First-principles data

| crystal | case | functional | remark | result |
|---|---|---|---|---|
| SiHF* on mixed Ru/Si-terminated RuSi(110) (CsCl structure) | - | optB88-vdW//rev-vdW-DF2 | the same calculation in rev-vdW-DF2 missed its lab check | formation energy (against HF(g), SiH4(g) and H2(g)) -2.02 eV |
| glassy InGaZnO4 | O atom (bonded to 1 Ga and 2 Zn; 3.73 Å from the defect) at interstitial H (charge +1; as a hydroxyl; nearest metals Ga at 2.4 Å, Zn at 2.6 Å, Ga at 2.6 Å, Ga at 3.1 Å and Zn at 3.1 Å) | r²SCAN | not checked against measurements; a learned potential made the glass; without the cell's charged background, about 0.2 eV higher per unit of positive charge; with the core hole its sign may differ | initial-state O 1s binding-energy shift (relative to its element's mean in the defect-free film) -0.22 eV; initial-state O 1s binding-energy shift (relative to the same atom without the defect) -0.04 eV |